Calculated properties

When the reaction O-H* + AlCl3 → O-AlCl2* + HCl (first ligand exchange) on (OH + H)/Si(100)-(2×1) at one pair per dimer with all OH along the same edge of the row (cell area 1.18 nm²) is calculated with HSE06-D3(BJ)//r2SCAN+rVV10 with a ωB97M-V cluster correction (remark: not checked against measurements), the reactant adsorption energy (negative if bound) is -2.08 eV, the overall reaction energy ΔE (isolated reactants → isolated products) is -1.21 eV, the pre-desorption reaction energy E_rxn (vs. separated reactants) is -1.66 eV and the energy required to desorb the gaseous product is 0.45 eV.

When the etch step (*O)2SiF2 + CF2(g) → (*O)SiF2-CF2-*O (CF2 inserting into the Si-O back bond; once the site has reacted with 1 HF) on hydroxylated α-cristobalite SiO2(101) surface with a single-silanol density of 4.9 OH/nm² (1.63 nm² supercell) is calculated with ωB97M-V//r2SCAN+rVV10 (remark: not checked against measurements), the adsorption energy before reaction (negative if bound) is -0.34 eV and the product energy with respect to the separated reactants is -0.80 eV.

We ran rev-vdW-DF2//r2SCAN+rVV10 on the reaction GeH4(g) + Cl* → H* + GeH3Cl(g) (exchange with a surface group; the two bonds swap partners) at a surface Ge atom next to Si on (2×1) phase of Cl-covered Si(001) (2.36 nm² supercell) (remark: not checked against measurements) and found that its adsorption energy before reaction (negative if bound) is -0.13 eV, its reaction energy ΔE, separated reactants → separated products is 0.04 eV, its pre-desorption reaction energy, from separated reactants to adsorbed products is 0.10 eV and its ΔE_des of the gaseous product is -0.06 eV.

When the reaction B(C2H5)3(g) → B(C2H5)2* + C2H5* (dissociative adsorption; B(C2H5)2 goes to the N atom and C2H5 to the Ga atom) at two bonded surface atoms (bare Ga and bare N) on bare GaN(10-10) surface (1.32 nm² supercell) is calculated with ωB97M-V//r2SCAN+rVV10 (remark: not checked against measurements), the adsorption energy before reaction (negative if bound) is -1.68 eV and the E_rxn (product vs. separated reactants) is -2.93 eV.

We ran HSE06-D3(BJ)//r2SCAN+rVV10 on the reaction H(g) + F* → HF(g) (abstraction by a radical) at a surface Si atom on 4H-SiC (0001) surface with the remaining sites H-covered (co-adsorbed H on an adjacent Si, slab supercell with 0.98 nm² surface area per side) (remark: not checked against measurements) and found that its adsorption energy before reaction (negative if bound) is -0.03 eV, its reaction energy ΔE, separated reactants → separated products is 0.62 eV, its pre-desorption reaction energy, from separated reactants to adsorbed products is 0.50 eV and its ΔE_des of the gaseous product is 0.12 eV.

When the reaction H2Se(g) → SeH* + H* (dissociative adsorption) at the two atoms of one dimer (bare Ge and bare Ge) on otherwise H-covered Ge(001) with a (2×1) reconstruction (2.56 nm² supercell) is calculated with HSE06-D3(BJ)//r2SCAN+rVV10 (remark: not checked against measurements), the adsorption energy before reaction (negative if bound) is -0.82 eV and the E_rxn (product vs. separated reactants) is -2.15 eV.

When the reaction Ga(CH3)3(g) → Ga(CH3)2* + CH3* (dissociative adsorption) at the two atoms of one dimer (bare As and bare As) on bare GaAs(001)-β2(2×4) (one of the top dimers, in-plane cell area 2.55 nm²) is calculated with r2SCAN+rVV10 (remark: not checked against measurements), the adsorption energy before reaction (negative if bound) is -0.61 eV and the E_rxn (product vs. separated reactants) is -1.27 eV.

When the reaction N-SiH2Cl* + N2H4 → N-SiH2(NHNH2)* + HCl (co-reactant's ligand exchange; following N-H* + SiH2Cl2 → N-SiH2Cl* + HCl; the grafted Si is bonded to one NH of the surface) on β-Si3N4(0001) with 6.0 NH2 and 6.0 NH per nm² (1.50 nm² cell) is calculated with HSE06-D3(BJ)//r2SCAN+rVV10 (remark: not checked against measurements), the adsorption energy before reaction (negative if bound) is -0.40 eV.

We ran r2SCAN+rVV10 on the ligand transfer F* + AlCl(CH3)2 → Cl* + AlF(CH3)2, which hands Cl to a top Zr atom (originally bonded to 6 F; already with 1 Cl in place of as many F) on β-ZrF4(100) (1.54 nm² cell) (remark: not checked against measurements) and found that its adsorption energy before reaction (negative if bound) is -1.77 eV, its overall reaction energy, separated reactants to separated products is 0.41 eV, its energy of the adsorbed product state with respect to the separated reactants is -1.66 eV, its energy change on desorption of the gaseous product is 2.08 eV and its overall reaction energy for the lowest-energy surface structure found, separated reactants to separated products is 0.27 eV.